Calculated properties

compound  space group  system  theory  density of states within about 0.4 eV of the Fermi level [states/eV per atom]
Ag6Al5  Cm  neutral Al vacancy (next to 8 Ag and 4 Al), 33-atom cell  r2SCAN+D4  0.296